Simulation summary

formula, space group, system, functional, remark, result
orthorhombic HfLi4S4, Pnma, -, DFT-r2SCAN, -, E_form -1.57 eV/atom
orthorhombic F3H2NZn2, Amm2, -, DFT-r2SCAN, -, atomic volume 10.8 Å³/atom
trigonal AlZn2, P-3m1, (0001) slab, DFT-r2SCAN, -, workfunction 4.20 eV
orthorhombic MoTaW2, Immm, (010) slab, DFT-r2SCAN, -, workfunction 4.69 eV
rhombohedral N30Pm30SSn, R-3, -, HSEsol, -, atomic volume 16.2 Å³/atom
InAlO3, Pnma, -, r2SCAN+rVV10, -, modulus of rigidity (G) 74 GPa; Young's modulus 193 GPa
NdSm2Ta3O12, C2/c, -, DFT-HSE06, 4f levels left out, calculated band gap 5.66 eV
cubic Al3Cu2I2Li3Se6, I-43m, -, r2SCAN+rVV10, -, calculated density 4.23 g/cm^3; energy relative to the most stable decomposition products 48 meV atom⁻¹; cohesive energy per atom 3.69 eV/atom